Computed values

Compound & Space group & Case & measured & Functional & Remark & Result \\
\hline
B2 iron rhodium & - & - & ordered moment = 3.2 μB (CsCl type, for Fe, ferromagnetic phase, neutron diffraction) & AM05 & - & density of states within about 0.2 eV of the Fermi energy 0.970 states/eV per atom; Fermi velocity averaged over the Fermi surface 3.107 10⁵ m/s; spin polarization ratio near the Fermi energy -75.50 %; largest local magnetic moment (spin contribution) 3.162 μB \\
CoPtNi & P3m1 & [11$\bar{2}$0] axis strained uniaxially by +1.5% & - & PBEsol & - & density of states within about 0.2 eV of the Fermi energy 1.177 states/eV per atom; Fermi velocity averaged over the Fermi surface 3.243 10⁵ m/s; spin polarization ratio near the Fermi energy -70.28 %; largest local magnetic moment (spin contribution) 1.805 μB; strain-induced change in total energy 2.711 meV per atom; uniaxial stress (tension positive) 4.529 GPa \\
Ta$_{2}$Se$_{5}$ & Cmmm & P = 2 GPa & - & LAK & doubtful: the average over energy may be far from the value at the Fermi level itself, and can even change the other way & density of states within about 0.2 eV of the Fermi energy 0.533 states/eV per atom \\
zinc-blende Sn$_{0.5}$Ge$_{0.5}$ & - & - & - & r²SCAN & - & density of states within about 0.2 eV of the Fermi energy 0.024 states/eV per atom \\
CoPtFe & I4mm & - & - & PBE & - & density of states within about 0.2 eV of the Fermi energy 0.900 states/eV per atom; Fermi velocity averaged over the Fermi surface 3.329 10⁵ m/s; spin polarization ratio near the Fermi energy -58.21 %; largest local magnetic moment (spin contribution) 2.836 μB; direction-averaged Drude plasma frequency 5.797 eV; in-plane Drude plasma frequency 6.139 eV \\
MoAg & Cmmm & +2.4% uniaxial strain along [100], other dimensions held & - & LDA & - & density of states within about 0.2 eV of the Fermi energy 0.688 states/eV per atom; Fermi velocity averaged over the Fermi surface 5.727 10⁵ m/s \\
CoMnO$_{2}$ & R$\bar{3}$m & - & - & WC & - & density of states within about 0.2 eV of the Fermi energy 0.961 states/eV per atom; Fermi velocity averaged over the Fermi surface 0.935 10⁵ m/s; spin polarization ratio near the Fermi energy 100 %; largest local magnetic moment (spin contribution) 4.217 μB \\
Ba3Al2Sn2 & Immm & +0.8% biaxial strain in the (001) plane & - & r²SCAN & - & density of states within about 0.2 eV of the Fermi energy 0.323 states/eV per atom; strain-induced change in total energy 0.876 meV per atom; mean in-plane normal stress in the tension-positive convention 0.573 GPa \\
Zr$_{2}$TaNbN$_{4}$ & Pmm2 & +2% (001) biaxial strain, out-of-plane dimension fixed & - & r2SCAN+rVV10 & - & density of states within about 0.2 eV of the Fermi energy 0.323 states/eV per atom \\
NiCoAl2 & P4/mmm & - & - & SCAN & - & density of states within about 0.2 eV of the Fermi energy 0.500 states/eV per atom; Fermi velocity averaged over the Fermi surface 4.136 10⁵ m/s \\
TaMoN & P4/nmm & - & - & LDA & - & density of states within about 0.2 eV of the Fermi energy 0.253 states/eV per atom \\
InB$_{3}$N$_{4}$ & P$\bar{6}$m2 & - & - & LDA & - & density of states within about 0.2 eV of the Fermi energy 0.080 states/eV per atom \\
Mo3Ir3Ge2Si & P-6 & on the lattice of Mo3Co3Ge2Si & - & PBEsol & - & density of states within about 0.2 eV of the Fermi energy 0.815 states/eV per atom \\
rock-salt hafnium carbide & - & +1% (110) biaxial strain, out-of-plane dimension fixed & - & WC & - & density of states within about 0.2 eV of the Fermi energy 0.145 states/eV per atom \\
CdCrSi & C2 & - & - & PBEsol & - & density of states within about 0.2 eV of the Fermi energy 0.686 states/eV per atom; spin polarization ratio near the Fermi energy -13.21 %; largest local magnetic moment (spin contribution) 0.727 μB \\
LaNiZn$_{2}$ & Cmmm & [010] axis strained uniaxially by +1.2% & - & PBE & - & density of states within about 0.2 eV of the Fermi energy 0.646 states/eV per atom \\
ordered Ta$_{0.25}$Nb$_{0.75}$P & C2/m & - & - & PBEsol & - & density of states within about 0.2 eV of the Fermi energy 0.712 states/eV per atom \\
CsCl-type ruthenium aluminide & - & +1.2% (001) biaxial strain & - & LDA & - & density of states within about 0.2 eV of the Fermi energy 0.795 states/eV per atom; Fermi velocity averaged over the Fermi surface 5.551 10⁵ m/s \\
platinum ditelluride (PtTe$_{2}$) & P$\bar{3}$m1 & - & - & LDA+SOC & - & density of states within about 0.2 eV of the Fermi energy 0.453 states/eV per atom; Fermi velocity averaged over the Fermi surface 5.760 10⁵ m/s \\
Al$_{2}$V$_{3}$Mo$_{3}$ & Pmm2 & - & - & r²SCAN & - & density of states within about 0.2 eV of the Fermi energy 0.919 states/eV per atom \\
dihafnium nitride (Hf$_{2}$N) & P4$_{2}$/mnm & [001] axis strained uniaxially by +1% & - & WC & - & density of states within about 0.2 eV of the Fermi energy 0.433 states/eV per atom \\
ZrRuGe$_{2}$Si$_{2}$ & C2 & - & - & RPBE & doubtful & density of states within about 0.2 eV of the Fermi energy 0.226 states/eV per atom \\
Ru2CTe & Pmn21 & -0.8% biaxial strain in the (001) plane & - & PBE & - & density of states within about 0.2 eV of the Fermi energy 0.583 states/eV per atom; strain-induced change in total energy 1.461 meV per atom; mean in-plane normal stress in the tension-positive convention -1.809 GPa \\
PdCuAl$_{2}$ & P$\bar{3}$m1 & constrained to the AuCuAl$_{2}$ lattice & - & r²SCAN & - & density of states within about 0.2 eV of the Fermi energy 0.456 states/eV per atom; Fermi velocity averaged over the Fermi surface 8.487 10⁵ m/s \\